DFT results

When the aqueous half-reaction [GeCl(OH)3] + 2 H⁺ + 2 e⁻ ⇌ [GeCl(OH)(H2O)] + H2O is calculated with r²SCAN-D4/SMD//B3LYP-D4 with 12 explicit outer waters (remark: the method's mean absolute error on like measurements is 0.30 V), the standard electrode potential relative to the standard hydrogen electrode (SHE) is -0.25 V.
We ran RPBE//rev-vdW-DF2 on the reaction Ir(MeCp)(chd)* → Ir(cyclo[C(CH2)CHCHCHCH])(chd)* + H* on Ir(211) precovered with 1.6 (MeCp) per nm² (1.82 nm² cell, chd: 1,3-cyclohexadiene) and found that its transition-state energy referenced to the vapour-phase reactant is 1.12 eV and its ETS(covered) − ETS(clean), both relative to the gas phase is 1.57 eV.
When the reaction 1/2 Br2(g) → Br(surface) on palladium (111) surface, bare before adsorption, with 15.3 × 10¹⁴ Br atoms/cm² adsorbed (0.79 nm² cell) is calculated with RPBE//r²SCAN+rVV10 (remark: r2SCAN+rVV10 missed its lab check; a rebuilt layer, which a real surface needn't reach; its electronic state is in doubt; r2SCAN+rVV10's magnetism here may be an artefact), the mean energy change of the reaction on going from zero to this coverage is -0.56 eV and the incremental reaction energy, averaged from 11.5 per nm² up to this coverage is -0.35 eV.
When an As vacancy near the interface of Al2O3 on an As-terminated In0.5Ga0.5As(001) surface (3.8 Å into the In0.5Ga0.5As from interface 1, the upper As-terminated (001) face of In0.5Ga0.5As against Al2O3, at a site bonded to 2 Ga + 2 In, Fermi level at the VBM of In0.5Ga0.5As, against grey As) is calculated with r²SCAN (remark: one site in one model; includes a wider rearrangement of the stack; not converged with the cell's size; not checked against measurements), the ΔEf, charge state -1 is 2.87 eV and the ΔEf, charge state -2 is 3.41 eV.
When a substitutional sulfur impurity at the carbon site next to a substitutional titanium impurity at the silicon site in 4H-CSi (4H polytype, charge +1, spin 1/2, on the quasi-cubic site of C and the quasi-cubic site of Si, about Cs symmetry, nucleus: Ti with 4 C at 1.97 to 2.40 Å, 1 S at 2.39 Å and 1 Si at 2.64 Å, part of the defect and with the most spin) is calculated with PBEsol on HSE06 geometries (remark: not fully relaxed), the spin density integrated over the atom's Voronoi cell is 0.575 electrons.
When a Zn atom (bonded to 4 O; 2.50 Å from the defect) at interstitial H (charge -1; as a hydroxyl; nearest metals Ga at 2.5 Å, Zn at 2.5 Å, Zn at 2.5 Å, Ga at 3.0 Å and Ga at 3.0 Å) in Ga-Zn-O in the amorphous phase (Ga:Zn at. ratio 2:1) is calculated with r²SCAN (remark: not checked against measurements; a learned potential made the glass; metals trap two of the electrons; includes a lasting rearrangement of the glass; without the cell's charged background, about 0.2 eV higher per unit of positive charge; with the core hole its sign may differ), the initial-state contribution to the Zn 1s binding energy shift from the average over Zn atoms in the defect-free film is -0.17 eV and the ΔEB(Zn 1s, initial state) with respect to the same site in the defect-free cell is -0.20 eV.
We ran RPBE + harmonic transition-state theory on rescaled r²SCAN geometries and vibrations on Br migration by the interstitial mechanism in TiSi2 [Cmcm] (at rest Br takes a site of Si and pushes that atom out, in the fastest direction, along [001]) (remark: not checked against measurements; the lowest interstitial has a host atom off its site, which may take a high barrier to reach; the small cell strains the saddle, raising its energy; the barrier for three-dimensional diffusion is at rougher settings; one hop wasn't confirmed by a DFT saddle, so a barrier may be higher; a lower path may have been missed; most of the impurity would be trapped at vacancies, so a measured diffusivity would be lower; reaching this path from the most stable site may cost more) and found that its log10 of the diffusion coefficient in m²/s at 100 °C is -25.9, its log10 of the diffusion coefficient in m²/s at 400 °C is -17.2, its log10 of the diffusion coefficient in m²/s at 800 °C is -13.2, its diffusion activation energy Q (from the slope of the Arrhenius plot at 400 °C) is 1.44 eV and its log10 of the diffusion pre-exponential factor D0 (m²/s) at 400 °C is -6.5.
We ran optB88-vdW//rev-vdW-DF2 on CO adsorbed on Ni/Si-terminated NiSi(111) precovered with 8.6 CO per nm² (1.16 nm² cell) (remark: the same calculation in rev-vdW-DF2 missed its lab check on clean surfaces; the layer rearranges into a higher form than its reference, and a lower one may exist) and found that its adsorption energy (negative values indicate binding) is -0.43 eV and its change in E_ads with respect to the pristine surface (positive = less strongly bound) is 0.55 eV.
We ran r²SCAN on Zr_i in amorphous W36Si14N50 (relaxed from the largest voids, mean over sites) (remark: a learned potential made the glass) and found that its atoms-in-molecules (AIM) charge on Zr in its relaxed site is 2.14 e, its volume of the Bader basin of Zr at its resting site is 12.8 Å3, its on-site magnetic moment of zirconium in its relaxed configuration is 0 Bohr magnetons and its shortest interatomic distance from Zr after relaxation is 2.11 Å.
When iPrOH adsorbed on hydroxylated monoclinic HfO2(-111), with 2.3 terminal OH, 2.3 bridging OH and 2.3 H2O per nm² (coverage 0.76 per nm², intact) is calculated with r²SCAN+rVV10, the surface deformation energy is 0.22 eV, the deformation energy of the adsorbate is 0.06 eV, the adsorbate-surface interaction energy relative to the deformed fragments is -1.58 eV and the non-local van der Waals contribution to the adsorption energy is -0.33 eV.
When a Zn atom (bonded to 4 O; to 5 O without the defect; 3.11 Å from the defect) at interstitial H (charge -1; as a hydroxyl; nearest metals In at 2.5 Å, In at 2.5 Å, In at 2.7 Å, Zn at 2.8 Å and In at 2.9 Å) in In-Zn-O in the amorphous phase (In:Zn at. ratio 1:1) is calculated with r²SCAN (remark: not checked against measurements; a learned potential made the glass; it may ionize in a larger cell; metals trap two of the electrons, and in HSE06 such forms are almost never as stable as charge +1; without the cell's charged background, about 0.2 eV higher per unit of positive charge; with the core hole its sign may differ), the initial-state contribution to the Zn 1s binding energy shift from the average over Zn atoms in the defect-free film is -0.02 eV and the ΔEB(Zn 1s, initial state) with respect to the same site in the defect-free cell is 0.24 eV.
We ran HSE on a substitutional calcium impurity at the aluminum site next to hydrogen at an interstitial site in AlN (charge -1, spin 1/2, about Cs symmetry, nucleus: H with 3 Al at 2.00 to 2.10 Å, 4 N at 2.13 to 2.29 Å and 1 Ca at 2.27 Å, part of the defect and with the most spin) (remark: this charge is never the stable one) and found that its ¹H isotropic hyperfine coupling constant is 1066 MHz, its T(¹H) (A∥ = A_iso + 2T) is 2.42 MHz, its spin density integrated over the atom's Voronoi cell is 0.507 electrons, its s-orbital spin population in the atom's PAW sphere is 0.279 electrons and its p-orbital spin population in the atom's PAW sphere is 0.001 electrons.